vdW-DF3-opt1 gives Al₂CuRh₃ (space group P4/mmm) an electronic density of states near the Fermi level (within about 0.2 eV) of 0.509 states/eV per atom.
PBEsol gives ordered Si₀.₅Sn₀.₅ (space group Pmna) an electronic density of states near the Fermi level (within about 0.2 eV) of 0.089 states/eV per atom.
optB88-vdW gives TaVGe₄ (space group C2/m) an electronic density of states near the Fermi level (within about 0.2 eV) of 0.404 states/eV per atom.
PBEsol predicts that Bi₃Zn₄Ba₂P (space group C222) (+3% biaxial strain in the (001) plane) (remark: doubtful) has an electronic density of states near the Fermi level (within about 0.2 eV) of 0.247 states/eV per atom and a strain energy of 12.68 meV per atom.